{"compound": "a Si dangling bond (backed by two Si and one O) near the interface of SiO2 on Si0.75Ge0.25(001) strained to Si", "system": "0.7 Å into the Si0.75Ge0.25 from interface 2, total charge -1, reaction: Si-H + H in a bond of the channel → bare Si + H2", "method": "HISS", "remark": "one path at one site in one model; the bonds that change differ from those named; the products have a lower arrangement; the same calculation in HSE06 missed its lab check", "energy of the final state relative to the neutral dangling bond alone, H2 in the gas and an electron at the conduction edge of Si0.75Ge0.25 [eV]": 0.88}